{"compound": "gaseous SiCl(NH3)", "system": "name: amminechlorosilicon", "method": "binary-encounter-Bethe (BEB) theory on G0W0 levels//ωB97X-D3(BJ)", "remark": "not checked against measurements", "total ionisation cross section σ_ion for 50 eV electrons [Å²]": 11.5, "total ionisation cross section σ_ion for 70 eV electrons [Å²]": 11.4, "total ionisation cross section σ_ion for 100 eV electrons [Å²]": 10.6, "total ionisation cross section σ_ion for 200 eV electrons [Å²]": 7.92, "total ionisation cross section σ_ion for 500 eV electrons [Å²]": 4.44, "total ionisation cross section σ_ion for 1000 eV electrons [Å²]": 2.64}
{"compound": "AlH3(N(CH3)3) adsorbed on Al/Ni-terminated NiAl(110) precovered with 0.6 iPr-amd per nm²", "system": "1.64 nm² cell, iPr-amd: N,N'-diisopropylacetamidinate", "method": "rev-vdW-DF2", "remark": "this method missed its lab check on clean surfaces; the clean surface's cell may differ in width", "change in adsorption energy relative to the clean surface (positive = weaker binding) [eV]": 0.04}
{"compound": "[Ni(C2H4NO2)3]⁻ in aqueous solution", "system": "octahedral, triplet, ligand bound by 3 amine N and 3 carboxyl O; ligand, in any protonation state: glycinate", "method": "B3LYP-D4/C-PCM with 12 explicit outer waters", "mean coordination bond length ⟨Ni–O(carboxyl)⟩ [Å]": 2.102, "average Ni–N(amino) bond distance [Å]": 2.110, "no. of H-bonds donated to outer H₂O": 3, "hydrogen-bond number NHB (donor: outer waters, acceptor: solute)": 10}
{"compound": "Si", "space_group": "P63/mmc", "system": "hexagonal-diamond structure, in tension along [10-10], other stresses relaxed", "method": "DFT-PBEsol", "remark": "the same calculation in r2SCAN missed its lab check", "ideal strength in tension (first peak of the true stress vs. strain curve) [GPa]": 18.5}
{"compound": "CoF* → Co* + F* step on the (110) surface of CoSi2 with mixed Co/Si termination", "method": "rev-vdW-DF2", "remark": "this method puts whole depositions too far uphill", "ΔrE for separately adsorbed species [eV]": -2.37}
{"compound": "Ge-I", "system": "Au_Ge, at the measured lattice, charge +1, atom: Ge with 1 Au at 2.41 Å and 3 Ge at 2.44 Å, 2.4 Å from the defect", "method": "HSE06 ΔSCF on r2SCAN geometries", "remark": "such values missed their lab check; the ground state's spin is unsure; one k-point can split like atoms by about 0.3 eV; less sure, as charge may have moved towards the hole", "Ge 2p core-level shift (CLS) referenced to the ideal bulk crystal [eV]": -0.46}
{"compound": "low quartz (SiO2)", "system": "Mg_Si-Cu_i, charge -1, atom: Cu with 4 O at 1.98 to 2.53 Å, part of the defect", "method": "HSE06 ΔSCF on r2SCAN geometries", "remark": "such values missed their lab check, which had only other elements", "Cu 2p XPS chemical shift vs. interstitial Cu (q = +1) [eV]": -2.74}
{"compound": "Pca2₁ Hf0.75Zr0.25O2 with 6.25% Sc on cation sites, compensated by vacancies on 1.56% of O sites", "system": "zero stress, single Hf23Zr7Sc2O63 SQS, lowest-energy unconstrained switching path found, 32 f.u. reversed", "method": "r2SCAN+rVV10", "volume per cation at the transition state [Å^3]": 33.04, "computed band-gap energy (at the transition state) [eV]": 3.9}
{"compound": "zinc-blende ZnS(110), with one H2S for each top Zn, a third of them split into SH and H", "system": "band of the scissor of SH2 bonded to Zn (3 modes per cell) at the reacting site before the step S-H* + HfCl4 → S-HfCl3* + HCl, 1.2 nm² cell", "method": "r2SCAN+rVV10", "intensity-weighted harmonic frequency ΣI_iω_i/ΣI_i [cm⁻¹]": 1160, "harmonic frequency of the deuterated isotopologue (D replacing H) [cm⁻¹]": 832}
{"compound": "monoclinic ZrO2", "space_group": "P21/c", "system": "Ir on Zr's site, charge +1, spin 1, about C1 symmetry, nucleus: O with 1 Ir at 2.05 Å and 3 Zr at 2.22 to 2.52 Å, 2.05 Å from the atom with the most spin", "method": "r2SCAN on HSE06 geometries", "remark": "the ground state is unsure", "CQ(¹⁷O) [MHz]": -4.72, "Voronoi spin population of the atom [electrons]": 0.074}
{"compound": "monoclinic HfO2", "space_group": "P21/c", "system": "Si_Hf-N_i, charge +2, spin 1/2, about C1 symmetry, nucleus: Hf with 7 O at 1.99 to 2.26 Å, 3.2 Å from the atom with the most spin", "method": "r2SCAN on HSE06 geometries", "Voronoi spin population of the atom [electrons]": 0.003}
{"compound": "hexagonal Ti2AlC", "space_group": "P63/mmc", "system": "Mg_Al", "method": "RPBE on r2SCAN geometries", "remark": "not checked against measurements", "solution energy of Mg relative to bulk Mg and bulk Al [eV]": 1.16}
{"compound": "Zn_6 cluster on the clean wurtzite ZnO(10-10) surface", "system": "unreacted on the surface", "method": "rev-vdW-DF2", "remark": "the same calculation in r2SCAN+rVV10 missed its lab check; a larger cell may hold a lower, longer shape", "E(heaped or upright) − E(flat-lying) [eV]": -0.01}
{"compound": "gaseous GaH3", "system": "name: gallium trihydride", "method": "binary-encounter-Bethe (BEB) theory on G0W0 levels//ωB97X-D3(BJ)", "remark": "not checked against measurements", "k_ion (Maxwellian electrons, kBT = 2 eV) [m³/s]": 1.1e-16, "k_ion (Maxwellian electrons, kBT = 3 eV) [m³/s]": 1e-15, "k_ion (Maxwellian electrons, kBT = 5 eV) [m³/s]": 6.8e-15, "k_ion (Maxwellian electrons, kBT = 10 eV) [m³/s]": 3.4e-14}
{"compound": "diffusion of the pair of substitutional Ta and a vacancy on Si sites in bulk fluorite NiSi2", "method": "RPBE", "remark": "not checked against measurements", "activation energy for migration [eV]": 1.52}
{"compound": "NH2 adsorbed at Ir(111) with 2.5 nm⁻² of pre-adsorbed Me-amd", "system": "1.61 nm² cell, Me-amd: N,N'-dimethylacetamidinate", "method": "rev-vdW-DF2", "remark": "this method missed its lab check on clean surfaces", "formation energy relative to NH3(g) and H2(g) [eV]": -0.17}